First-principles data

[r²SCAN] melt-quenched amorphous InGaZnO4 (quench rate 3 K/ps), Ga atom (bonded to 4 O; 3.39 Å from the defect) at an O vacancy holding one H (charge -1; as H on metal; the missing O was bonded to 1 In, 1 Ga and 2 Zn; nearest metals Ga at 1.2 Å, Ga at 1.7 Å, Ga at 2.8 Å, Zn at 3.0 Å and In at 3.3 Å) (remark: such values missed their lab check; a learned potential made the glass; it may ionize in a larger cell; metals trap two of the electrons, and in HSE06 such forms are almost never as stable as charge +1): ⁷¹Ga QCC (C_Q) = -10.8 MHz, electric field gradient asymmetry parameter = 0.61